Compound	Functional	Remark	Harmonic free energy of adsorption at 10 Pa (200 °C) [eV]	Harmonic free energy of adsorption at 10 Pa (300 °C) [eV]	Harmonic free energy of adsorption at 10 Pa (400 °C) [eV]
MoO$_2$/Mo(321)	r2SCAN+rVV10//rev-vdW-DF2	the same calculation in rev-vdW-DF2 missed its lab check on binding energies	-6.56	-6.27	-5.97
AlH$_2$Cl/Ru(0001)	rev-vdW-DF2	this method missed its lab check on binding energies	-2.34	-2.09	-1.85
MoBr4 adsorbed on Mo/Si-terminated tetragonal MoSi2(110)	optB88-vdW//rev-vdW-DF2	the same calculation in rev-vdW-DF2 missed its lab check on binding energies	-3.84	-3.54	-3.25